compound  case  method  remark  result
tetragonal P42/nmc HfO2 with Be substituting 3.12% of the cation sites and charge-compensating vacancies on 1.56% of the O sites  clamped to the polar phase's (111) plane at -2% biaxial strain, in its own lowest orientation, one quasi-random Hf31BeO63 cell  r²SCAN+rVV10  not checked against measurements; the tetragonal cell is distorted, and is tetragonal only on average  theoretical energy gap (counting any defect levels) 4.77 eV
wurtzite-type Al0.67Sc0.33N with zinc substituted on 8.33% and titanium on 8.33% of the cation sites  stress-free, one quasi-random Al24Sc16Ti4Zn4N48 cell  HSE06 on r²SCAN+rVV10 geometries  this method missed its lab check  theoretical energy gap (counting any defect levels) 2.89 eV
vacancy-compensated Nd-doped Pca2₁ HfO2, Nd on 6.25% of cation sites and vacancies on 1.56% of O sites  (111) film at -2% biaxial strain, one quasi-random Hf30Nd2O63 cell, uniform polarization reversal with oxygen crossing the cation planes, through Pbcm  HSE06 on r²SCAN+rVV10 geometries  4f levels left out  theoretical energy gap (at the transition state) 4.86 eV
Al,V-codoped polar orthorhombic HfO2 (Pca2₁) with 6.25% Al and 6.25% V on the cation sites  stress-free, one quasi-random Hf28Al2V2O64 cell, lowest unconstrained path found for polarization reversal in 32 formula units  HSE06 on r²SCAN+rVV10 geometries  -  theoretical energy gap (at the transition state) 3.69 eV
bilayer of PtSSe (Se-Pt-S from the bottom) on PtSSe (S-Pt-Se from the bottom) in AbC AcB stacking  sites lettered from the bottom, anions in capitals  HSE06 on r²SCAN+rVV10 geometries  not checked against measurements  theoretical energy gap 1.73 eV
a (111) superlattice of perovskite CaTiO3 and CaHfO3  2 and 2 cation planes in turn, stress-free, space group Pc  DD-PBE0 on r²SCAN+rVV10 geometries  not checked against measurements  theoretical energy gap 4.68 eV
vacancy-compensated Sc-doped Pca2₁ HfO2, Sc on 12.5% of cation sites and vacancies on 3.12% of O sites  (001) film at -2% biaxial strain, one quasi-random Hf28Sc4O62 cell, uniform polarization reversal through the tetragonal structure  HSE06 on r²SCAN+rVV10 geometries  the tetragonal structure is distorted  theoretical energy gap (at the transition state) 5.77 eV
(Na, Ta) co-substituted perovskite SrTiO3 (2 Na on Sr sites and 2 Ta on Ti sites per 8 formula units)  one quasi-random cell, stress-free, space group Cm  PBEsol  not checked against measurements  theoretical energy gap 2.16 eV
an α-In2Se3-type monolayer of Al2SeTe2 (Se-Al-Te-Al-Te from the bottom)  relaxed from a polar start, fourfold metal below and sixfold above  HSE06 on r²SCAN+rVV10 geometries  not checked against measurements; another form is lower than the polar one  theoretical energy gap 0.76 eV
polar Pca2₁ phase of Hf0.75Zr0.25O2 with 6.25 cat.% Ge  stress-free, one quasi-random Hf23Zr7Ge2O64 cell  HSE06  not checked against measurements  theoretical energy gap (counting any defect levels) 5.71 eV
vacancy-compensated Y-doped Pca2₁ HfO2, Y on 6.25% of cation sites and vacancies on 1.56% of O sites  (001) film at 0% biaxial strain, one quasi-random Hf30Y2O63 cell, uniform polarization reversal with oxygen crossing the cation planes, through Pbcm  HSE06 on r²SCAN+rVV10 geometries  -  theoretical energy gap (at the transition state) 4.86 eV
tetragonal (P42/nmc) HfO2 with Ho on 18.8% of the cation sites and compensating vacancies on 4.69% of the O sites  stress-free, one quasi-random Hf26Ho6O61 cell  r²SCAN+rVV10  not checked against measurements; the tetragonal cell is distorted, and is tetragonal only on average; nearer to cubic than to tetragonal; 4f levels left out  theoretical energy gap (counting any defect levels) 4.69 eV